Computed values

r²SCAN+rVV10 predicts that a free-standing (111) film of 5 cation layers cut from monoclinic (P21/c) Hf0.5Zr0.5O2 (Hf and Zr in alternate planes, with 1 × (3 O replaced by 2 N) on each face per 49 Å² cell) (remark: not checked against measurements) has an absolute vacuum-level difference between the two surfaces of 0.04 eV and a change in ionization potential relative to the bare film (from the bulk VBM, averaged over both surfaces) of -0.64 eV.